We ran r2SCAN on AgAsO2 (C2, monoclinic) (remark: doubtful: it includes the strain energy of another functional's geometry) and found that its ΔHf is -0.91 eV/atom. We ran WC on TiP2O7 (titanium pyrophosphate) (P21, monoclinic) (remark: doubtful: it includes the strain energy of another functional's geometry) and found that its ΔHf is -2.43 eV/atom. When Bi3SbS2Te2Se2 (Cm) is calculated with rev-vdW-DF2, the ΔHf is -0.34 eV/atom. When K2BrI (P4/mmm) is calculated with PBE+rVV10L (remark: doubtful: it includes the strain energy of another functional's geometry), the ΔHf is -1.72 eV/atom. We ran SCAN on CoPtRhCuAl8 (Cmmm, orthorhombic) (remark: doubtful: it includes the strain energy of another functional's geometry) and found that its ΔHf is -0.55 eV/atom. We ran PET-OMat-S (machine-learned potential) on PbSiGeC (I212121, orthorhombic) and found that its ΔHf is 0.60 eV/atom. When θ-CuGa2 is calculated with rSCAN (remark: doubtful: it includes the strain energy of another functional's geometry), the ΔHf is -0.08 eV/atom. When W2MoSi6 (C222, orthorhombic) is calculated with r2SCAN (remark: doubtful: it includes the strain energy of another functional's geometry), the ΔHf is -0.31 eV/atom. When Au3CuSn4 (C2/m, monoclinic) is calculated with PET-OMAD-S (machine-learned potential), the ΔHf is -0.17 eV/atom. We ran PBEsol on theta-alumina (C2/m, monoclinic) and found that its ΔHf is -3.07 eV/atom. Experiment gives Al2O3 (rhombohedral, R-3c) a formation enthalpy of -1675.7 kJ/mol, or -3.4735 eV/atom (298 K). When FeNiGeSi (P21, monoclinic) is calculated with PBE+rVV10L (remark: doubtful: it includes the strain energy of another functional's geometry), the ΔHf is -0.36 eV/atom. When Pb3SiC2 (P3m1, trigonal) is calculated with LDA (remark: doubtful: it includes the strain energy of another functional's geometry), the ΔHf is 0.82 eV/atom. When RhNiAl2 (P4/mmm, tetragonal) is calculated with PBE, the ΔHf is -0.85 eV/atom. When Ba4F4BrClI2 (I4mm, tetragonal) is calculated with PW91 (remark: doubtful: it includes the strain energy of another functional's geometry), the ΔHf is -3.09 eV/atom. We ran SevenNet-0 (machine-learned potential) on corundum-type indium oxide and found that its ΔHf is -1.60 eV/atom. As measured, it has a formation enthalpy of -925.92 kJ/mol (α, 298 K). We ran PBE+D3(BJ) on ordered SnS1.5Se0.5 (C2/m, monoclinic) and found that its ΔHf is -0.50 eV/atom.